the (112) tetragonal BaLa24As23 surface (#139) was studied in r²SCAN+rVV10 (remark: perhaps lowered by a distortion), where its surface energy γ equals 0.8 J m⁻².

Within DFT (r2SCAN), the (100) monoclinic Sr2Si3O8 surface (#14) is found to have a surface energy γ of 0.9 J m⁻².

the (001) monoclinic CdHAsTeO6 surface (#4) was studied in r²SCAN+rVV10, where its surface energy γ equals 0.4 J m⁻².

Within DFT (r2SCAN), the (101) orthorhombic SrPa2O6 surface (#71) is found to have a surface energy γ of 0.7 J m⁻².

Within r²SCAN+rVV10, the (110) surface of Ga17As15 (I-43m) is found to have a surface energy γ of 0.8 J m⁻².

the (112) tetragonal Cs3SbO surface (#115) was studied in r²SCAN+rVV10, where its surface energy γ equals 0.3 J m⁻².

Within DFT (r2SCAN), the (100) orthorhombic HgSiS3 surface (#62) (remark: perhaps lowered by a distortion) is found to have a surface energy γ of 0.3 J m⁻².

The (101) surface of Ni3IrGe4 (Pm) (no spin) was studied in r²SCAN+rVV10, where its surface energy γ equals 1.9 J m⁻².

the (31-2) monoclinic LiRh4In5 surface (#12) was studied in r²SCAN+rVV10, where its surface energy γ equals 1.4 J m⁻².

Within DFT (PBEsol), the (012) orthorhombic TaNiP surface (#62) (spin polarisation off) is found to have a surface energy γ of 2.2 J m⁻².

Within DFT (r2SCAN), the (100) surface of ScIrTe (F-43m) is found to have a surface energy γ of 1.3 J m⁻².

Within DFT (r2SCAN), the (001) tetragonal Cs5Ge3 surface (#117) is found to have a surface energy γ of 0.0 J m⁻².

The (100) surface of NbV3O10 (P21) was studied in DFT (r2SCAN), where its surface energy γ equals 0.6 J m⁻².

the (0001) trigonal KLiAgSbS4 surface (#144) was studied in r²SCAN+rVV10, where its surface energy γ equals 0.3 J m⁻².

Within DFT (r2SCAN), the (0001) trigonal Al2Cr4O9 surface (#165) is found to have a surface energy γ of 1.9 J m⁻².

Within DFT (r2SCAN), the (001) tetragonal Ni9SiTe2 surface (#139) (spin polarisation off) is found to have a surface energy γ of 0.9 J m⁻².